{"formula": "monoclinic VTeI", "sg": "P21/m, No. 11", "xc": "rev-vdW-DF2", "remark": "doubtful", "hole conductivity effective mass (directional harmonic mean) [m_0]": 1.343}
{"formula": "HfSn2S4Se2", "sg": "C2/m", "case": "sheet, 3 layers", "xc": "r²SCAN+D3(BJ)", "hole conductivity effective mass (directional harmonic mean) [m_0]": 0.256}